First-principles data

Q: What does PBE+D3(BJ) give for a neutral As-on-Ga antisite (site 5 of 5) in InGa5As5Sb (P3m1) (36-atom cell, from the pure elements) (remark: doubtful: it includes the strain energy of another functional's geometry)?
A: The formation energy is 1.94 eV.

Q: What does revPBE give for a neutral Sn vacancy in Sn2GeSiO8 (Cmmm) (24-atom cell, from the pure elements) (remark: doubtful: it includes the strain energy of another functional's geometry)?
A: The formation energy is 9.03 eV.

Task: estimate the PET-OMat-S (machine-learned potential) result for a neutral K-on-In antisite in KInTe2 (#140) (32-atom cell, chemical potentials of the pure elements).
Answer: formation energy 0.94 eV

Q: What does PBEsol+D3(BJ) give for a neutral As-on-Ga antisite in Ga2AlAs3 (#44) (30-atom cell, chemical potentials of the pure elements) (remark: doubtful: it includes the strain energy of another functional's geometry)?
A: The formation energy is 1.97 eV.